With Boltzmann equation in r2SCAN+U, we obtain for NiSi(BO3)2 in R-3, no. 148 (temperature: 300) a mean relative phonon linewidth at 300 K (BTE, r2SCAN+U) of 0.77 % and a wave-like tunneling fraction of the lattice thermal conductivity at 300 K from the Boltzmann transport equation with r2SCAN+U of 1.37 %.
With DFT-r2SCAN, we obtain for a (20-25)-oriented surface of Ca2Ti3O8 in R-3m, no. 166 an E_surf of 0.98 J/m^2.
With r2SCAN+rVV10, we obtain for Ga6W11Te5Se6S17 in P3, no. 143 a mean atomic volume of 21.5 Å³/atom.
With DFT-PBEsol, we obtain for NaCl-type HfC a resistivity of a square wire of width 8 nm at 300 K of 37.7 uOhm cm.
Calculations on a (041)-oriented surface of YWB4 in Pbam, no. 55 with r2SCAN+rVV10 yield an E_surf of 2.76 J/m^2.
With Boltzmann equation in r2SCAN, we obtain for Rb2CdZn2Sn2Sb6 in I-42m, no. 121 (temperature: 300) an average κ_L at 300 K (BTE, r2SCAN) of 0.96 W/m-K, a smallest eigenvalue of the κ_L tensor at 300 K (r2SCAN-BTE) of 0.96 W/m-K, a ratio of maximum to minimum directional lattice thermal conductivity at 300 K from the Boltzmann transport equation with the r2SCAN functional of 1.00, a r2SCAN BTE mode-averaged phonon linewidth normalized by frequency at 300 K of 1.98 % and a wave-like tunneling fraction of the lattice thermal conductivity at 300 K from the Boltzmann transport equation with r2SCAN of 14.80 %.
Calculations on GeSi3 in Pna21, no. 33 with DFT-r2SCAN yield a mass per unit volume of 3.14 g/cc, a signed distance to the hull of all other phases (positive above) of 20 meV per atom and a cohesive energy of the solid of 4.45 eV/atom.
Calculations on FeZn3 in Pmmn, no. 59 with DFT-r2SCAN yield a mean atomic volume of 13.3 Å³/atom.
With Meep, on r2SCAN with the gap of HSE06, we obtain for Sc2Au2SnSi in R3m, no. 160 a polarization extinction ratio (PER) of the wire grid at 365 nm of 37.3 dB and a WGP transmission T (λ = 365 nm) of 64 %.
With DFT-r2SCAN, we obtain for Lu3Mg2AlTi2O12 in I41/acd, no. 142 a mean atomic volume of 11.5 Å³/atom.
With DFT-PBEsol, we obtain for NiBe4Zn in F-43m, no. 216 a resistivity of a square wire of width 8 nm at 300 K of 35.6 uOhm cm.
With DFT-r2SCAN, we obtain for BaCaHg4 in P6/mmm, no. 191 a modulus of rigidity of 11 GPa and a tensile modulus of 29 GPa.
Calculations on Ag2PtO3 in C2/m, no. 12 with DFT-HSE06 yield a theoretical direct gap E_g^dir of 1.34 eV.
With DFT-r2SCAN, we obtain for Cs7GaAs2 in Immm, no. 71 a resistivity–mean free path product of 75.9 10⁻¹⁶ Ω m², a ρ × λ (best axis) of 46.1 10⁻¹⁶ Ω m², a ρλ along the worst axis of 129.8 10⁻¹⁶ Ω m² and a charge-current spin polarization P_j (majority spin positive) of 0.00 %.
Calculations on Rb2Cu2TiSe4 in P42/mcm with TASK yield a theoretical E_g^dir − E_g (TASK) of 0.10 eV.
With DFT-r2SCAN, we obtain for a (11-21)-oriented surface of YBeB in P-6m2, no. 187 a vacuum work function of 2.24 eV.
Calculations on Mg6Cd2SeS7 in I4/mmm, no. 139 with DFT-r2SCAN yield a κ_lat along the a axis at 300 K from the phonon Boltzmann equation in r2SCAN of 4.16 W/m-K, a r2SCAN lattice thermal conductivity κ_L in the b direction at 300 K from the phonon Boltzmann equation of 4.16 W/m-K, a κ_L along c at 300 K (r2SCAN-BTE) of 4.65 W/m-K, a mean free path above which phonons carry half of the heat at 300 K (Boltzmann transport, r²SCAN) of 27.3 nm, an isotope-pure κ_ph at T = 300 K, averaged over directions (BTE, r2SCAN) of 4.37 W/m-K and a four-phonon scattering fraction for heat-carrying modes at 300 K from the Boltzmann transport equation with r2SCAN of 13.2 %.
Calculations on EuTa2WS6 in P-6 (temperature: 300) with Boltzmann equation in PET-OMat, on a structure that the potential relaxed and DFT didn't yield an average κ_L at 300 K (MLIP, BTE) of 11.78 W/m-K, a lattice contribution to the thermal conductivity at 300 K, maximum over all directions (Boltzmann transport, machine-learnt potential) of 15.47 W/m-K, a lattice thermal conductivity along the least conductive direction at 300 K (BTE, machine-learned potential) of 4.41 W/m-K, an anisotropy factor κ_lat(max)/κ_lat(min) at T = 300 K from the BTE with MLIP force constants of 3.51, an isotopically pure mean κ_L at 300 K (MLIP, BTE) of 12.05 W/m-K and a MLIP-BTE average phonon linewidth normalized by frequency at 300 K of 0.32 %.
With DFT-r2SCAN, we obtain for the (100) surface of SrCa(O2)2 in C2/m an ionisation energy of 5.31 eV.
Calculations on MgSc2Zr2N5 in Immm, no. 71 with DFT-r2SCAN yield a magnetic moment of 0.00 μB/atom.
Calculations on TiV2O7 in Pa-3, no. 205 with r2SCAN+U+rVV10 yield a static dielectric constant of 34.7.
Calculations on HfN in P63/mmc, no. 194 (wavelength: 633, thickness: 10) with DFT-PBEsol yield an a* of -2, a yellowness (b*) of 11, a chroma in the L*a*b* color space of 11, a solar absorptivity of a planar surface of 25 %, a luminous transmittance in daylight (10 nm film) of 42 % and a width of the photon-energy interval showing hyperbolic behaviour of 0.00 eV.
Calculations on the (100) surface of Be3TeS2 in Cmc21 with r2SCAN+rVV10 yield an E_surf of 0.61 J/m^2.
Calculations on CdMn7In16O32 in Cm with r2SCAN+U yield a maximum local magnetic moment of 4.15 μB, a spontaneous magnetization of 0.08 T and a magnetic energy difference ΔE = E_other − E_FM (lowest-energy other order) of -9 meV per magnetic atom.